First-principles data

r2SCAN meta-GGA gives YAgSi (P-6m2) a bulk modulus of 81 GPa.

DFT (PBEsol) gives Pb3GeSe4 (P4/mmm) a bulk modulus of 55 GPa.

PET-OMAD-S (machine-learned potential) gives InAl2P3 (Imm2) a bulk modulus of 76 GPa.

DFT (PBEsol) predicts that Ba2ZnAgN (P4/mmm) has a bulk modulus of 46 GPa.

r2SCAN+D3(BJ) predicts that NbTaS3Te (P3m1) has a bulk modulus of 51 GPa.

DFT (PBEsol) predicts that AuCuGaAl (Cmme) has a bulk modulus of 103 GPa.

DFT (PBEsol) predicts that TaMoCN (Imm2) has a bulk modulus of 366 GPa.

DFT (PBEsol) predicts that YCuGa5 (P4/mmm) has a bulk modulus of 81 GPa.